First-principles data

r²SCAN run on BaBr₄Fe in No. 114, species: O2 finished: energy released on O₂ uptake = 4.62 eV per molecule, gravimetric O₂ uptake in the first step = 1.2 %
r²SCAN run on BaBiNiO₆Ru in No. 146 finished: net magnetic moment μ = 0.00 μ_B/atom
r²SCAN run on Fe₂IrSi in No. 129 finished: theoretical density = 11.43 g cm⁻³, decomposition energy (negative if stable) = -22 meV/atom, cohesive energy (E_coh) = 5.68 eV per atom, DOS at the Fermi level = 0.25 per eV per atom
HSEsol run on defect chalcopyrite zinc aluminum telluride finished: calculated E_g^dir = 2.52 eV, theoretical density = 4.99 g cm⁻³, decomposition energy (negative if stable) = -27 meV/atom; vs lab value: density 4.965 g/cm³ (chalcopyrite type, calculated from X-ray cell)
GGA-PBE run on Lu3Se4Cl in Cc finished: cell volume per atom = 28.0 A^3/atom
r²SCAN run on PtRhRu in No. 107 finished: net magnetic moment μ = 0.00 μ_B/atom
r²SCAN run on Ni2RhAl3 in P-3m1 finished: formation energy from the elements = -0.80 eV per atom
r2SCAN+U run on Mg₂MnO₆W in No. 146 finished: theoretical density = 5.89 g cm⁻³, decomposition energy (negative if stable) = 19 meV/atom